Within detailed balance with unit sticking on RPBE//rev-vdW-DF2, adsorbed HCHO on Ru(101̄1) (remark: the same calculation in rev-vdW-DF2 missed its lab check on binding energies) is found to have a base-10 logarithm of the desorption rate constant in s⁻¹ at 200 °C of 6.6, a base-10 logarithm of the desorption rate constant in s⁻¹ at 300 °C of 8.5 and a base-10 logarithm of the desorption rate constant in s⁻¹ at 400 °C of 9.8. An O atom (neighbours In at 2.11 Å (which has 6 O), In at 2.17 Å (6 O), In at 2.17 Å (6 O)) in amorphous InGaO_x (In/Ga = 3/1) (quenched structure 4, no defects, broadening of 1 eV, energy axis shifted so the ZnO peak matches experiment) was studied in r2SCAN with a full core hole (remark: such values missed their lab check; a learned potential made the glass), where its X-ray absorption onset E_onset at the O K edge (0.25 Mb criterion) equals 531.48 eV, its intensity-weighted mean energy of the O K-edge absorption (528–548 eV) equals 538.06 eV, its O K-edge XAS peak position (1st of 2 peaks) equals 533.3 eV and its energy of the 2nd of 2 maxima in the oxygen K-edge X-ray absorption spectrum equals 538.3 eV. wurtzite-type Al₀.₇₅Sc₀.₂₅N containing Zr at 12.5% of cation sites and charge-balancing cation vacancies at 4.17% of cation sites (unstressed, disorder represented by a single Al₂₈Sc₁₂Zr₆N₄₈ quasirandom cell) was studied in DFT (LDA), where its static dielectric constant in the c-plane, strain-clamped equals 10.79 and its κ_33 (static, fixed strain) equals 18.48. Within DFT (r2SCAN), an O atom (neighbours Ga at 1.84 Å (which has 4 O), Zn at 1.92 Å (4 O), Zn at 1.94 Å (4 O); H at 2.15 Å; 2.15 Å from the defect) at interstitial H (charge 0; as H on metal; nearest metals Zn at 1.7 Å, Ga at 2.0 Å, Zn at 2.3 Å, Ga at 2.5 Å and Ga at 3.4 Å) in a-In–Ga–Zn–O with cation ratio In:Ga:Zn = 1:1:2 (remark: a learned potential made the glass; the structure isn't a minimum in HSE06; this form is never the stable one in HSE06) is found to have a ¹⁷O isotropic hyperfine coupling constant of -58.0 MHz, a ¹⁷O HFC tensor principal value of least magnitude of -22.0 MHz, an intermediate-magnitude principal component of the oxygen-17 hyperfine interaction of -22.0 MHz and a largest-magnitude ¹⁷O A-tensor principal component of -130 MHz. B on Ga's site in GaAl7N8 (space group Cm) (an ordered alloy) was studied in DD-RSH-CAM, where its (2+/0) thermodynamic transition level above the valence band edge equals 0.48 eV and its (2+/0) thermodynamic transition level below the conduction band edge equals 5.51 eV. Ni GB diffusion in bcc W (along the Σ3(111)[11̄0] STGB) was studied in DFT (r2SCAN) (remark: this method missed its lab check), where its migration activation energy E_m of interstitial(cy) Ni parallel to [11̄0] equals 2.74 eV and its migration activation energy E_m of interstitial(cy) Ni parallel to [112̄] equals 2.74 eV. Within r2SCAN-D4//ωB97X-D3(BJ), the gas-phase dissociative electron attachment e⁻ + RhF2(OH) → RhF2 + OH⁻ (remark: not checked against measurements) is found to have a thermochemical onset at 0 K of 0.88 eV. thermally driven ALD of molybdenum on Mo(321) with [MoCp(η3-C3H5)(CO)2] in the first half-cycle and O₂ in the second (doses: 10 Pa for 2 s then 100 Pa for 10 s, with 5 s purges) was studied in a mean-field microkinetic model on r2SCAN+rVV10//rev-vdW-DF2 (worse than guessing on published processes) (remark: this model missed its lab check; every site acts as a step edge in the model; the precursor already loosens a ligand as it lands; the model has no sink for the precursor's carbon, so any that stays limits growth; saturation is unsure, as dense layers rebuild the surface; self-limited growth), where its net growth per cycle of molybdenum at a deposition temperature of 400 °C equals 2.5 atoms/nm². SiCl₄ adsorbed on hydroxylated α-Al₂O₃(0001) with 15.3 × 10¹⁴ bridging OH per cm² (adsorbed as the whole molecule, 0.73 per square nanometre) was studied in r2SCAN+rVV10 (remark: not checked against measurements), where its adsorption energy, defined as E(adsorbate/surface) − E(surface) − E(free adsorbate) equals -0.45 eV. Within r2SCAN ΔSCF on r2SCAN+rVV10 geometries, an N atom (in a molecule with no bond to the surface; bonded to 2 H and C; accepting an H bond from O, donating an H bond to O) of intact adsorbed BuNH2 on amorphous SiO₂ with a surface OH density of 4.1 nm⁻² (coverage 0.69 × 10¹⁴ cm⁻²) (remark: its lab check passed, but had no case like this; one small patch, and a learned potential made the glass; the surface is metastable, as it has a lower form) is found to have a N 1s binding energy (referenced to the vacuum level of the adsorbate-free surface, calibrated to one measured line) of 405.15 eV. Within hybrid DFT (HSE06), the (Hᵢ–V_La) defect complex in hexagonal La₂O₃ (most favourable atomic arrangement for each defect charge) (remark: the pair may not be bound; not checked against measurements) is found to have a ΔE_form at ε_vol = -1.5% (hydrostatic), q = -4, E_F at VBM of 185 meV, a ΔE_form at ε_vol = +1.5% (hydrostatic), q = -4, E_F at VBM of -213 meV, a change in defect formation energy at -2% biaxial strain in the (001) plane for charge state -4, with the Fermi level at the VBM of 258 meV, a change in defect formation energy at +2% biaxial strain in the (001) plane for charge state -4, with the Fermi level at the VBM of -881 meV, a ΔE_form (-1% strain, uniaxial stress ∥ [100], q = -4, E_F at VBM, most stable orientation) of -117 meV and a ΔE_form (+1% strain, uniaxial stress ∥ [100], q = -4, E_F at VBM, most stable orientation) of -118 meV. Within LAK on r2SCAN geometries, SiGe (space group F-43m) doped with In to 1.5×10²¹ cm⁻³ (6.25% substitution of Si) (ordered alloy, neutral dopants in a periodic supercell, undoped r2SCAN lattice parameters, without SOC) (remark: not checked against measurements) is found to have a calculated undoped host band gap of 1.112 eV. Within r2SCAN+rVV10, an isolated slab of 7 cation layers cleaved from bulk Fm-3m fluorite CeO₂ parallel to (110) (bare surfaces) (remark: not checked against measurements) is found to have a mean nearest-neighbor cation–anion distance in cation layer 1 from the surface (two-face average) of 2.274 Å, a mean nearest-neighbor cation–anion distance in cation layer 2 from the surface (two-face average) of 2.352 Å, a mean nearest-neighbor cation–anion distance in cation layer 3 from the surface (two-face average) of 2.348 Å and a mean nearest-neighbor cation–anion distance in cation layer 4 from the surface (two-face average) of 2.353 Å. The Mo_C defect in 4H-SiC (4H, C h-site, q = 0, off-site relaxed Mo, akin to an interstitial plus adjacent vacancy, n_def = 1 × 10^20 cm^-3) was studied in HSE06 (partly with r2SCAN force constants) + T-matrix and Boltzmann transport (remark: the same calculation in r2SCAN missed its lab check; from a small supercell, whose images affect the defect strongly), where its average inverse relaxation time for phonon-defect scattering at 2 THz (force-constant change ΔK only) equals 0.28 ns⁻¹, its average inverse relaxation time for phonon-defect scattering at 3 THz (force-constant change ΔK only) equals 1.5 ns⁻¹, its average inverse relaxation time for phonon-defect scattering at 4 THz (force-constant change ΔK only) equals 5.3 ns⁻¹, its average inverse relaxation time for phonon-defect scattering at 6 THz (force-constant change ΔK only) equals 54 ns⁻¹, its average inverse relaxation time for phonon-defect scattering at 8 THz (force-constant change ΔK only) equals 190 ns⁻¹ and its average inverse relaxation time for phonon-defect scattering at 12 THz (force-constant change ΔK only) equals 150 ns⁻¹. Within ωB97M-V//ωB97X-D3(BJ), gaseous MoO2⁺ (cation of: molybdenum dioxide) is found to have a lowest-energy spin multiplicity of 2. the polar Pca2₁ phase of Hf₀.₅Zr₀.₅O₂ with 12.5 cat.% Tb and compensating vacancies on 3.12% of O sites (zero stress, single Hf₁₄Zr₁₄Tb₄O₆₂ SQS, single domain, axis 1 ∥ long axis, axis 3 ∥ P (fluorite reference)) was studied in DFT (r2SCAN) (remark: not checked against measurements; functionals disagree widely), where its piezoelectric strain coefficient d33 equals -0.7 pm/V and its effective piezoelectric coefficient d33,f of a clamped film along c equals -1.47 pm/V. the Mg_Ir defect 2.3 Å beneath the Al/Ir-terminated (110) surface of IrAl was studied in rev-vdW-DF2 (remark: this method missed its lab check on pure metals), where its substitutional formation energy E_form (Mg supplied by solid magnesium, Ir removed to solid iridium) equals 1.17 eV and its seg. energy (ref. like site at depth 4.4 Å, negative favors this site) equals -0.68 eV. A surface Cu atom (bonded to 9 Cu, and to F of the adsorbate; level with the adsorbate-free surface's top heavy atom; one of 6 alike) beside reacted NF3 (split into FN (on Cu) and 2 × F (on Cu)) on pristine copper (111) substrate (coverage 1.14 × 10¹⁴ cm⁻²) was studied in r2SCAN on r2SCAN+rVV10 geometries (remark: other products may be lower), where its ground-state q_Bader(Cu) equals 0.21 e, its net Bader charge of the core-ionized copper atom, core-hole charge included equals 0.70 e and its initial-state ΔBE(Cu 2p3/2) range across like atoms (max − min) equals 0.12 eV. the gas-phase dissociative electron attachment e⁻ + AlCl(NMe2) → Al(NMe2) + Cl⁻ was studied in PBE0-D3(BJ)//ωB97X-D3(BJ) (remark: not checked against measurements), where its thermochemical onset at 0 K equals -0.09 eV. the gas-phase reaction Ga(acac)3 + H2O → Ga(OH)(acac)2 + Hacac (acac: acetylacetonato) was studied in ωB97M(2)//PBE0-D3(BJ) (remark: not checked against measurements; a lower saddle may have been missed; the barrier from the reactants' complex may be much higher), where its single-step enthalpy barrier at 298 K from separated reactants equals 83.4 kJ/mol. Within r2SCAN on r2SCAN+rVV10 geometries, a Zn atom (in CH3Zn; bonded to C, and to 2 Ru of the surface) of reacted ZnMe2 (split into CH3Zn (on Ru) and CH3 (on Al and Ru)) on bare RuAl(110) (coverage 1.00 per nm²) (remark: other products may be lower) is found to have a ground-state q_Bader(Zn) of 0.42 e, a net Bader charge of the core-ionized zinc atom, core-hole charge included of 0.71 e and an increase in the adsorbate's Bader electron population with the core hole (an overestimate of the charge transfer) of 0.77. Within HSE06-D3(BJ)//r2SCAN+rVV10, the reaction N-H* + butanal → N-(butanal·H)* on non-crystalline Si₃N₄ with 4.3 surface NH₂ and 4.3 surface NH per square nanometer (cell footprint 1.16 nm²) (remark: not checked against measurements; includes a surface proton's move; its edge-sharing tetrahedra may be unusually reactive; one patch of a glass that a learned potential made; the slab has a lower form) is found to have an energy of the adsorbed products relative to the separated reactants, with surface annealing of -0.32 eV. Within r2SCAN-D4//rev-vdW-DF2, the sublimation Hf2(NMe2)8(s) → Hf2(NMe2)8(g) (molecular crystal, SG C2/c, 2 f.u./primitive cell) (remark: the same calculation in rev-vdW-DF2 missed its lab check on differences between like compounds) is found to have an electronic sublimation energy (no vibrational corrections) of 128.6 kJ/mol, an enthalpy of sublimation at 298 K of 125.8 kJ/mol and a D4 London dispersion contribution to the sublimation energy (no vibrations) of 87.4 kJ/mol. A Mo atom (bonded to 2 O at 2.18 to 2.38 Å and 9 Mo at 2.59 to 3.23 Å; in the electrode's outer plane) in a stack of amorphous SiO2 between Mo(110) electrodes with 1.8 more O per nm² was studied in LAK ΔSCF on r2SCAN geometries (remark: atoms' shifts narrowly missed their lab check; one small model of the interface; the stack has a lower, rebuilt form), where its Mo 3d5/2 binding energy relative to the Fermi level, calibrated to one measured line equals 228.40 eV and its Mo 3d core-level shift (CLS) with respect to the mean line inside the electrode equals 0.28 eV.